DFT results

According to BEEF-vdW on rescaled rev-vdW-DF2 geometries, N migration toward the interior of rhodium at its stepped (211) surface (5.6 at./nm² of adsorbed N (4 per simulation cell), surface-to-subsurface migration of the weakest-bound atom between its most stable sites, final depth up to 2.15 Å, others as surface spectators) (remark: not checked against measurements; metastable, as a structure with two adatoms bonded lies lower) has an overall energy barrier without zero-point correction of 0.87 eV.